Simulation summary

With HSE06 ΔSCF, we obtain for an In atom (bonded to 4 O at 2.05 to 2.14 Å and 1 Cl at 2.55 Å; bonded to the added Cl; 1.4 Å into the amorphous InGaZnO4 from the interface) at an O vacancy with added Cl (charge +1; 0.4 Å into the amorphous SiO2 from the interface) in a stack of a-SiO2/a-InGaZnO4 stack (model 2) (remark: atoms' shifts narrowly missed their lab check; one small model of the interface; includes a wider rearrangement of the stack) an In 3d chemical shift relative to the same atom in the absence of the defect of 0.63 eV. With rev-vdW-DF2, we obtain for monolayer ZrS2 supported by a polar CuBiP2S6 monolayer (√3×√3 on 1×1, 30° twist, polar layer lattice-matched by strain, its polarization P directed away from ZrS2, contact at its Cu-free surface) (remark: not checked against measurements) a valence-band maximum (VBM) vs. vacuum above the slab of -6.474 eV and a conduction band edge with respect to the vacuum level above the slab of -5.491 eV. Calculations on the protonolysis reaction B(CH3)3(g) + CH3CH2OH(g) → B(CH3)2(OCH2CH3)(g) + CH4(g) with transition-state theory with Eckart tunneling on ωB97M-V//ωB97X-D3(BJ) (remark: this method missed its lab check on rates) yield a log10 of the ratio of reaction rate to collision rate at 100 °C in the high-pressure limit of -16.7, a log10 of the ratio of reaction rate to collision rate at 200 °C in the high-pressure limit of -14.5, a log10 of the ratio of reaction rate to collision rate at 300 °C in the high-pressure limit of -13.0 and a log10 of the ratio of reaction rate to collision rate at 400 °C in the high-pressure limit of -11.9. With DFT (r2SCAN), we obtain for an O atom (bonded to 2 Ga and 1 Zn; 2.80 Å from the defect) at an O vacancy holding one H (charge +1; as H on metal; the missing O was bonded to 3 Ga; nearest metals Ga at 1.7 Å, Ga at 2.3 Å, Ga at 2.5 Å, Ga at 2.9 Å and Ga at 3.3 Å) in amorphous gallium-zinc oxide (5:1 Ga:Zn) (remark: not checked against measurements; a learned potential made the glass; without the cell's charged background, about 0.2 eV higher per unit of positive charge; with the core hole its sign may differ) an initial-state ΔBE(O 1s) vs. the O mean in the defect-free film of -0.43 eV and a defect-induced initial-state shift in the O 1s binding energy of the same atom of -0.14 eV. With DFT (r2SCAN), we obtain for the nitrogen-lanthanum pair (N_{O}–La_{Hf}) in o-HfO2 (No. 29) (charge +1, at a 3-fold site of O, C1 symmetry, local vibrational mode: the only one, mainly a stretch of O-N) (remark: its lab check passed, but had no case like this) an isotopic shift in harmonic frequency on replacing the defect's ¹⁴N with ¹⁵N of -18.3 cm⁻¹ and a harmonic wavenumber shift Δν for ¹⁸O-for-¹⁶O substitution at one oxygen atom 1.39 Å from the defect's nitrogen of -25.3 cm⁻¹. Calculations on the reaction Co(acac)3* → Co(CH3C(O)CHC(CH2)O)(acac)2* + H* on Co/Si-terminated CoSi(100) precovered with 1.3 acac per nm² (1.56 nm² cell, acac: acetylacetonate) with r²SCAN+rVV10//rev-vdW-DF2 (remark: the same calculation in rev-vdW-DF2 missed its lab check on clean surfaces' barriers; the slab's lower magnetic state isn't used) yield an ETS − EIS, with the adsorbed reactant as initial state of 0.55 eV. With DFT (r2SCAN), we obtain for a primary P recoil in InP (No. 216) (15.7 eV PKA bonded to 4 In, 144-atom supercell, 0 K, recoil along [-0.08 -1 -0.75], 33° from the direction to a bonded neighbor, impact parameter 0.7 Å relative to the P atom 4.1 Å ahead, single trajectory) (remark: not checked against measurements) a stored energy of the relaxed damage of 3.79 eV. Calculations on the gas-phase insertion reaction of SiCl2 with Ti(CH3)Cl3 giving Ti(SiCl3)(CH3)Cl2 with r²SCAN-D4//ωB97X-D3(BJ) (remark: the same calculation in ωB97M-V missed its lab check on transition metals' reaction enthalpies) yield a ΔH_rxn at 298 K of -59.2 kJ mol⁻¹. With rev-vdW-DF2//r²SCAN+rVV10, we obtain for the reaction O-Sn(OMe)3* + H2O → O-Sn(OH)(OMe)2* + MeOH (co-reactant's ligand exchange; following O-H* + Sn(OMe)4 → O-Sn(OMe)3* + MeOH; the grafted Sn is bonded to one O and one OH of the surface) on (101) face of α-cristobalite (SiO2) bearing 4.9 single silanols (≡Si–OH) per square nanometre (simulation cell of area 1.63 nm²) (remark: r2SCAN+rVV10 missed its lab check on barriers) an energy barrier relative to the adsorbed reactants of 0.38 eV, a TS energy relative to isolated reactants of -0.51 eV, an E(TS) − E(adsorbed products) of 0.30 eV and an overall barrier height including desorption, max(Ej − Ei) over all states i and later states j of 0.98 eV. Calculations on interstitial H (charge 0; as H on metal; nearest metals Ga at 2.2 Å, Ga at 2.9 Å, In at 3.1 Å, Ga at 3.3 Å and Ga at 3.3 Å) in amorphous indium-gallium oxide (1:5 In:Ga) with hybrid DFT (HSE06) (remark: not checked against measurements; a learned potential made the glass; the structure isn't a minimum in HSE06) yield an energy gained per defect on disproportionation into the two neighbouring charge states, positive if this form is never stable, hydride only at -1 of 1.91 eV. Calculations on a-In-Sn-O (In:Sn = 9:1) containing an H_i defect (number of atoms: 153, sample index: 1) with hybrid DFT (HSE06) (remark: a learned potential made the glass; not checked against measurements; the RPA puts such levels lower in energy) yield a (+1/-1) transition level below the conduction band minimum (most stable site for each charge state, hydride only for charge -1) of -1.65 eV and a depth of the thermodynamic transition level ε(+1/-1) below the CBM, using the most stable site for each charge of -1.24 eV. Calculations on an N vacancy with added O near the interface of Si3N4 on Si(001) (2.1 Å into the amorphous Si3N4 from interface 1) with hybrid DFT (HSE06) (remark: one site in one model; one charge is only metastable; this method missed its lab check) yield an ε(+1/0) − E_VBM, Si of 1.54 eV. With CCSD(T)//ωB97X-D3(BJ), we obtain for the gas-phase dissociative electron attachment e⁻ + Co(CO)3(NO) → Co(CO)3 + NO⁻ (remark: not checked against measurements; some of this molecule's thresholds have a large triples correction; spin-contaminated) a thermodynamic threshold (T = 0 K) of 2.26 eV. With harmonic transition-state theory on r²SCAN+rVV10//rev-vdW-DF2, we obtain for the reaction Sc(Me-amd)Cp2* + H* → ScCp2* + HMe-amd* on Al/Sc-terminated Al3Sc(111) precovered with 6.9 H per nm² (2.03 nm² cell, HMe-amd: N,N'-dimethylacetamidine, Me-amd: N,N'-dimethylacetamidinate) (remark: the same calculation in rev-vdW-DF2 missed its lab check on clean surfaces' barriers; the layer rearranges into a higher form than its reference, and a lower one may exist; the search may have missed a lower arrangement of the layer; only an estimate, as no saddle converged; may be too fast, as any rise to the separated fragments isn't counted) a log10(kf/s⁻¹) at 200 °C, per site at unit coverages of -16.3, a log10(kf/s⁻¹) at 300 °C, per site at unit coverages of -11.4 and a log10(kf/s⁻¹) at 400 °C, per site at unit coverages of -8.0. Calculations on a Zn atom (bonded to 4 O; 3.94 Å from the defect) at interstitial H (charge -1; as H on metal; nearest metals Zn at 1.7 Å, Zn at 1.8 Å, Zn at 1.9 Å, Ga at 3.5 Å and In at 3.5 Å) in amorphous In-Ga-Zn oxide (In:Ga:Zn = 2:1:3) with LAK on r²SCAN geometries (remark: such values missed their lab check; a learned potential made the glass; usually not the lowest form at this charge; includes a lasting rearrangement of the glass) yield a ⁶⁷Zn C_Q of -21.0 MHz. With hybrid DFT (HSE06), we obtain for the lithium-fluorine pair (Li_{Ga}–F_{N}) in hexagonal GaN (charge +1, spin 1/2, about Cs symmetry, nucleus: Ga with 4 N at 1.93 to 1.94 Å, 1.94 Å from the atom with the most spin) a ⁶⁹Ga quadrupole coupling constant of 8.37 MHz, an asymmetry parameter of the electric-field-gradient (EFG) tensor of 0.56, a ∫(ρ↑ − ρ↓) dV over the atom's Voronoi cell of -0.004 electrons, a site-projected net spin of s character (PAW sphere) of -0.006 electrons, a site-projected net spin of p character (PAW sphere) of -0.009 electrons and a d-projected spin magnetization within the atom's PAW sphere of 0.010 electrons.